Calculated properties

| compound | space group | system | functional | result |
|---|---|---|---|---|
| Cr₂FeS₄ | #12 | -2.4% biaxial strain parallel to (001), zero out-of-plane strain | DFT-r2SCAN | lowest optical phonon frequency at Γ (imaginary shown as negative) 149.7 cm^-1 |
| CoNi₃S₄ | #215 | - | DFT-PBEsol | lowest optical phonon frequency at Γ (imaginary shown as negative) 116.7 cm^-1 |
| MoNb₅ | #65 | - | DFT-r2SCAN | lowest optical phonon frequency at Γ (imaginary shown as negative) 120.7 cm^-1 |
| Al₂AsIn₂P₃ | #115 | - | DFT-PBEsol | lowest optical phonon frequency at Γ (imaginary shown as negative) 49.32 cm^-1 |
| Au₄BCu₂Sc₂ | #139 | - | DFT-HSE06 | lowest optical phonon frequency at Γ (imaginary shown as negative) -37.72 cm^-1 |
| Ag₂GaZn | #119 | - | DFT-PBEsol | lowest optical phonon frequency at Γ (imaginary shown as negative) 96.88 cm^-1; ρph(300 K) in the ab plane 10.62 micro-ohm cm; c-axis ρe-ph at 300 K 23.17 micro-ohm cm; electron-phonon coupling strength λ 0.576; electronic mean free path at T = 300 K 9.077 nm |
| Bi₂CaO₆ | #162 | (0001) in-plane biaxial strain of +0.5% | DFT-r2SCAN | lowest optical phonon frequency at Γ (imaginary shown as negative) 74.63 cm^-1 |
| NaInS2 | R-3m | - | DFT-PBEsol | lowest optical phonon frequency at Γ (imaginary shown as negative) 122.0 cm^-1; lattice thermal conductivity at 300 K, averaged over x, y and z 2.667 W/m-K; lattice thermal conductivity κ⊥ (normal to c) at 300 K 3.141 W/m-K; phonon thermal conductivity along the c-axis at 300 K 1.717 W/m-K; mean κ_lat of the monoisotopic crystal at T = 300 K 2.670 W/m-K |